formula; case; theory; remark; Ead (negative values indicate attraction to the surface) [eV]
AlMe2Cl adsorbed on α-cristobalite SiO2(101) with 4.9 Si-H per nm²; undissociated, 0.61 molecules/nm²; RPA+rSE@PBEsol//r2SCAN+rVV10; "not checked against measurements; counts from the monomer, though the vapour can be largely dimers"; -0.67
Ta(NtBu)(NEt2)3 adsorbed on hydroxylated α-Al2O3(0001), with 15.3 bridging OH per nm²; undissociated, 0.73 molecules/nm²; RPBE-D3//r2SCAN+rVV10; not checked against measurements; -1.32
SiMe3(OMe) adsorbed on Si(100)-(2×1), with one OH and one H on each dimer, and every OH on the same side of the row; undissociated, 0.85 molecules/nm²; CCSD(T)-corrected RPA+rSE//r2SCAN+rVV10; not checked against measurements; -0.66